Compound & Symmetry & Case & Functional & Remark & Result \\
\hline
NbNiAl₂ & I4̄m2 & +3% (001) biaxial strain, out-of-plane dimension fixed & GGA-PBE & without LO-TO splitting & highest-frequency Γ mode without LO–TO splitting 328 cm-1 \\
KSnI2Br & Amm2 & at 1.5 GPa & GGA-PBEsol & - & V/N 41 Å³ per atom \\
Mn₃Co₄Ni & Amm2 & - & GGA-PBEsol & - & electronic DOS in a window of about ±0.2 eV centered on the Fermi energy 1.630 states/eV per atom \\
SbGa₂PAs₂ & Cm & - & PET-OMAD-S (machine-learned potential) & - & E_form 0.0 eV/atom \\